crystal & case & method & remark & energy change on replacing one silicon atom with gallium drawn from gaseous GaH$_3$ less 3/2 H$_2$, the removed atom going to solid silicon [eV] & energy of the impurity at this site relative to the same kind of site 4.5 Å deep (negative means more stable here) [eV] \\
\hline
Si-terminated IrSi(011) slab with Ga substituted at one Si site 1.5 Å below the surface & b < a < c setting & RPBE on rescaled rev-vdW-DF2 geometries & the same calculation in rev-vdW-DF2 missed its lab check on pure metals & -0.19 & 0.02 \\